First-principles data

harmonic transition-state theory on RPBE//rev-vdW-DF2 gives SiHI2* dissociation to SiHI* + I* over the hexagonal MoSi2(10-11) surface with Si termination (remark: the surface itself rearranges) a log10 k_b (s⁻¹ per site, unit coverages) at 300 °C of 7.0.
harmonic transition-state theory on RPBE//rev-vdW-DF2 gives the dissociation of Si(CH3)3(OC(CH3)(CHC(CH3)(O)))* into Si(CH3)2(OC(CH3)(CHC(CH3)(O)))* and CH3* on Ir(111) a log10 k_b (s⁻¹ per site, unit coverages) at 300 °C of -8.8 and a log10 of the reaction probability per incident gas molecule at 300 °C of -27.2.
harmonic transition-state theory on RPBE//rev-vdW-DF2 predicts that BBr* → B* + Br* on Mo(111) (remark: no saddle, as the path falls straight to the products; a reactant or product has no intact minimum) has a log10 k_b (s⁻¹ per site, unit coverages) at 300 °C of -11.5.
harmonic transition-state theory on rev-vdW-DF2 predicts that the Langmuir–Hinshelwood reaction of Cu(acac)2 with atomic oxygen to give Cu(CH3C(O)CHC(CH2)O)(acac)* and OH* on the Cu(111) facet (acac: acetylacetonate) (remark: this method missed its lab check on barriers; the barrier may be too low, as DFT didn't follow the whole path) has a log10 k_b (s⁻¹ per site, unit coverages) at 300 °C of 6.4.
harmonic transition-state theory on rev-vdW-DF2 predicts that the reaction Rh(MeCp)(chd)* → Rh(cyclo[C(CH2)CHCHCHCH])(chd)* + H* on Rh(211) (chd: 1,3-cyclohexadiene) (remark: this method missed its lab check on barriers; a bond is so stretched that an adsorbate may be little more than its pieces) has a log10 k_b (s⁻¹ per site, unit coverages) at 300 °C of -5.2.
harmonic transition-state theory on RPBE//rev-vdW-DF2 gives SiCl2* dissociation to SiCl* and Cl* on the Co/Si-terminated CoSi(100) surface at a preadsorbed O coverage of 10.2 nm⁻² (surface cell area 1.17 nm²) (remark: the surface itself rearranges; the layer rearranges into a lower form than its reference; an adsorbed state may be short-lived; the layer has a lower arrangement that the search missed; the saddle has no imaginary mode on a rigid slab; may include a further rebuilding of the surface; may be too fast, as any rise to the separated fragments isn't counted) a log10 k_b (s⁻¹ per site, unit coverages) at 300 °C of 3.6.
harmonic transition-state theory on rev-vdW-DF2 predicts that the decomposition of CHCCCHC* into CHCC* + CHC* on the Si-terminated (021) facet of TiSi2 in the C49 structure (cell axes a < c < b) (remark: this method missed its lab check on barriers) has a log10 k_b (s⁻¹ per site, unit coverages) at 300 °C of 4.9.
harmonic transition-state theory on RPBE//rev-vdW-DF2 predicts that the reaction SiH2Cl2* → SiHCl2* + H* on Si-terminated MnP-type RhSi(011) (axes b < a < c) has a log10 k_b (s⁻¹ per site, unit coverages) at 300 °C of 3.5 and a log10 of the reaction probability per incident gas molecule at 300 °C of -6.4.
harmonic transition-state theory on r2SCAN+rVV10//rev-vdW-DF2 gives Mo(NH)I2* → MoNI2* + H* on the Mo/N-terminated β-Mo2N(001) surface (remark: the same calculation in rev-vdW-DF2 missed its lab check on barriers) a log10 k_b (s⁻¹ per site, unit coverages) at 300 °C of 2.0.
harmonic transition-state theory on r2SCAN+rVV10//rev-vdW-DF2 predicts that *WBr3 → *WBr2 + *Br over W(110) (remark: the same calculation in rev-vdW-DF2 missed its lab check on barriers; no saddle, as the path falls straight to the products; a reactant or product has no intact minimum; further bonds break past the saddle) has a log10 k_b (s⁻¹ per site, unit coverages) at 300 °C of 2.1.
harmonic transition-state theory on rev-vdW-DF2 gives the reaction Al(acac)(CH3)* → Al(acac)* + CH3* on Al-terminated θ-CuAl2(001) (acac: acetylacetonate) (remark: this method missed its lab check on barriers; the surface itself rearranges) a log10 k_b (s⁻¹ per site, unit coverages) at 300 °C of 7.7.
harmonic transition-state theory on optB88-vdW//rev-vdW-DF2 predicts that the reaction Ti(C2H5)CpCl2* + H* → TiCpCl2* + C2H6* on Al-terminated Al3Ti(110) (remark: the same calculation in rev-vdW-DF2 missed its lab check on barriers; the barrier may be far too high, as the path may not begin at the reactant's lowest pose; the path may not begin at the reactant's pose) has a log10 k_b (s⁻¹ per site, unit coverages) at 300 °C of -6.7.
harmonic transition-state theory on optB88-vdW//rev-vdW-DF2 predicts that the reaction AlI* → Al* + I* on Al-terminated Al3Ta(110) (remark: the same calculation in rev-vdW-DF2 missed its lab check on barriers; the saddle has no imaginary mode on a rigid slab) has a log10 k_b (s⁻¹ per site, unit coverages) at 300 °C of 8.4 and a log10 of the reaction probability per incident gas molecule at 300 °C of 0.0.
harmonic transition-state theory on RPBE//rev-vdW-DF2 predicts that the reaction SiH3Cl* → SiH3* + Cl* on Si-terminated NiSi2(111) precovered with 3.3 (EtCp) per nm² (surface cell area 1.54 nm²) (remark: the layer rearranges into a lower form than its reference; the layer has a lower arrangement that the search missed; the barrier may be too high, as the path starts above the reactants' lowest state; the surface itself rearranges; the search may have missed a lower arrangement of the layer) has a log10 k_b (s⁻¹ per site, unit coverages) at 300 °C of 2.3.
harmonic transition-state theory on optB88-vdW//rev-vdW-DF2 gives the conversion of adsorbed Ti(N(CH3)2)2Cl2 and AlI3 species into adsorbed Ti(N(CH3)2)2Cl and AlClI3 species on γ-TiAl(110) with Al termination (remark: the same calculation in rev-vdW-DF2 missed its lab check on barriers; a bond is so stretched that an adsorbate may be little more than its pieces; only an estimate, as no saddle converged; a reactant or product has no intact minimum) a log10 k_b (s⁻¹ per site, unit coverages) at 300 °C of 2.7.
harmonic transition-state theory on rev-vdW-DF2 predicts that the surface reaction NH2_ads + O_ads → NH_ads + OH_ads on Ru/Si-terminated CsCl-structure RuSi(110) (remark: this method missed its lab check on barriers) has a log10 k_b (s⁻¹ per site, unit coverages) at 300 °C of 7.1.